Computed values

Calculations on the recoil ejection of HfCl4 from the surface of initially bare amorphous HfO2, then modified (added HCl: 7.5 per nm²) (kick along the outward normal to the group HfCl4 as a whole with ligands that it shared with its neighbours, which has 2 Hf-Cl and 2 Cl-Hf bonds to the surface and whose Hf lies 2.09 Å below the highest atom, 1.19 nm² cell at 0 K, one trajectory after a recoil of 4.046 eV) with r2SCAN molecular dynamics (remark: may be off, as the trajectory didn't conserve energy well; a learned potential made the glass) yield a surface-normal KE of HfCl₄ at 514.3 fs of 0.32 eV, a surface-normal KE of HfCl₄ at 625.3 fs of 0.34 eV and a surface-normal KE of HfCl₄ at 737.8 fs of 0.33 eV.